DFT results

Calculations on the reaction CH3I* → CH3* + I* on Ru(0001) with optB88-vdW//rev-vdW-DF2 (remark: the same calculation in rev-vdW-DF2 missed its lab check) yield an activation barrier relative to the adsorbed reactant of 0.38 eV and an E$_{a}$,app (from the gas-phase reactant) of -0.87 eV.

Calculations on RhF$_{4}$* dissociation to RhF$_{3}$* + F* at the (111) surface of rhodium with RPBE//rev-vdW-DF2 yield an activation barrier relative to the adsorbed reactant of 0.45 eV.

Calculations on the reaction CH2* → CH* + H* on Pt(111) with rev-vdW-DF2 (remark: this method missed its lab check) yield an activation barrier relative to the adsorbed reactant of 0.18 eV.

With optB88-vdW//rev-vdW-DF2, we obtain for splitting of CH$_{3}$NC(CH$_{3}$)NC* into co-products CH$_{3}$CNCH$_{3}$* and CN* on the (111) face of copper (remark: the same calculation in rev-vdW-DF2 missed its lab check) an activation barrier relative to the adsorbed reactant of 1.34 eV.

With r2SCAN+rVV10//rev-vdW-DF2, we obtain for the reaction Al(N(CH3)2)(acac)* → Al(acac)* + N(CH3)2* on Al/Ni-terminated NiAl(110) (acac: acetylacetonate) (remark: the same calculation in rev-vdW-DF2 missed its lab check) an activation barrier relative to the adsorbed reactant of 1.25 eV.

With rev-vdW-DF2, we obtain for the elementary step C$_{2}$H$_{2}$* + * → CHC* + H* on NbSi$_{2}$(10$\bar{1}$2) with Si termination (remark: this method missed its lab check) an activation barrier relative to the adsorbed reactant of 0.88 eV and an E$_{a}$,app (from the gas-phase reactant) of -1.79 eV.

With rev-vdW-DF2, we obtain for the reaction TaI5* → TaI4* + I* on Si-terminated TaSi2(10-12) (remark: this method missed its lab check; the saddle has no imaginary mode on a rigid slab; the saddle is mainly another motion than the bond's breaking; further bonds break past the saddle) an activation barrier relative to the adsorbed reactant of 0.16 eV and an E$_{a}$,app (from the gas-phase reactant) of -2.68 eV.

Calculations on the reaction PH* → H* + P* on Ni/Si-terminated NiSi(010) (axes b < a < c) with RPBE//rev-vdW-DF2 yield an activation barrier relative to the adsorbed reactant of 0.17 eV.

With r2SCAN+rVV10//rev-vdW-DF2, we obtain for loss of a C atom from CCCHCHCC* to the Mo(110) surface, leaving CCHCHCC* + C* (remark: the same calculation in rev-vdW-DF2 missed its lab check) an activation barrier relative to the adsorbed reactant of 1.08 eV.

With RPBE//rev-vdW-DF2, we obtain for the decomposition step of surface-bound cyclic C(CHCH$_{2}$)CHCHCHCH to cyclic C(CHCH)CHCHCHCH plus adsorbed H on Ir(211) an activation barrier relative to the adsorbed reactant of 0.87 eV.

With r2SCAN+rVV10//rev-vdW-DF2, we obtain for CH$_{3}$CNCH$_{3}$* → CH$_{3}$NCCH$_{2}$* + H* on Ru/Si-terminated RuSi(110) with the CsCl structure (remark: the same calculation in rev-vdW-DF2 missed its lab check) an activation barrier relative to the adsorbed reactant of 0.85 eV.

With rev-vdW-DF2, we obtain for loss of a C atom from CH$_{2}$C* to the W(110) surface, leaving CH$_{2}$* + C* (remark: this method missed its lab check) an activation barrier relative to the adsorbed reactant of 1.21 eV.

Calculations on *WCl$_{3}$ → *WCl$_{2}$ + *Cl on t-WSi$_{2}$(112) (tetragonal phase, Si-terminated) with RPBE//rev-vdW-DF2 (remark: the top lies below the separated reactants or products) yield an activation barrier relative to the adsorbed reactant of -0.03 eV.

Calculations on the dissociation of adsorbed CoCl into adsorbed Co and Cl on Co(0001) with optB88-vdW//rev-vdW-DF2 (remark: the same calculation in rev-vdW-DF2 missed its lab check; the saddle has no imaginary mode on a rigid slab) yield an activation barrier relative to the adsorbed reactant of 0.18 eV.

Calculations on the reaction cyclo[CH(Si)CHCHCHCH]* → (Cp)* + Si* on Sc/Si-terminated ScSi(010) (axes c < a < b) with r2SCAN+rVV10//rev-vdW-DF2 (remark: the same calculation in rev-vdW-DF2 missed its lab check; the saddle has no imaginary mode on a rigid slab) yield an activation barrier relative to the adsorbed reactant of 0.25 eV.

Calculations on the reaction Al(C2H5)(Cp)* → Al(Cp)* + C2H5* on Al/Co-terminated CoAl(110) with rev-vdW-DF2 (remark: this method missed its lab check) yield an activation barrier relative to the adsorbed reactant of 1.03 eV.